Task: estimate the r2SCAN+rVV10 result for Bi28Sn11Sr28K4 in P-4, no. 81.
Answer: lattice thermal conductivity in its best direction at 300 K by the Boltzmann equation in r2SCAN 0.28 W/(m K)